C3Si2Ti (P3m1) / DFT (PBEsol) (remark: doubtful) / static εr 18.0
MgH4O2Cl2 (C2/m) / DFT (PBEsol) / static εr 5.6
HI2K (I4/mcm) / DFT (PBEsol) / static εr 8.9
AlBe2CuTe4 (I-42m), under an applied pressure of 4.5 GPa / DFT (PBEsol) / static εr 9.9
O4SiZn2-II, under an applied pressure of 9 GPa / r2SCAN+D3(BJ)-ATM / static εr 10.8; vs expt.: O4SiZn2 (willemite) at ambient pressure: static permittivity 6.6 (ceramic, millimeter-wave frequency)
ordered Ba2Se0.5S2.5 (Cm) / DFT (PBEsol) / static εr 19.6
AlAsIn3P3 (Amm2), -1.2% equibiaxial strain in (010) / DFT (r2SCAN) / static εr 11.9
MgO5SiTi (Cc) / DFT (PBEsol) / static εr 51.9
AuLa2LiO2Se2 (P-4m2), +0.8% equibiaxial strain in (001) / DFT (PBEsol) (remark: doubtful) / static εr 22.6
ordered Mg0.25Zn0.75Se (Pm), at the lattice parameters of MgZn3S4 / DFT (r2SCAN) / static εr 7.5
ordered LiCl0.75Br0.25 (Pm-3m) / DFT (PBEsol) / static εr 15.0
Cd2HgMgTe4 (I-42m) / DFT (PBEsol) (remark: doubtful) / static εr 12.7
CdSiN2 (I-42d), +2.4% biaxial strain in the (001) plane, other dimensions held / DFT (r2SCAN) / static εr 12.6
BrCaNSr (P63mc) / DFT (PBEsol) / static εr 14.5
I4K2Se (I4/mmm) / DFT (PBEsol) / static εr 8.7
Cd3Mg2O6Zn (C2) / DFT (PBEsol) (remark: doubtful) / static εr 8.1